With hybrid DFT (HSE06), we obtain for Cu10Mn2Sb4S13 (I-42m) a volume per atom of 20.0 Å³ per atom.

With DFT (r2SCAN), we obtain for La4Ni14Br (Cmmm) a volume per atom of 17.1 Å³ per atom.

Calculations on Bi4O5F2 (P21) with DFT (r2SCAN) yield a volume per atom of 17.9 Å³ per atom.

Calculations on CsSr3Zn3Si20 (P42/mmc) with DFT (r2SCAN) yield a volume per atom of 20.7 Å³ per atom.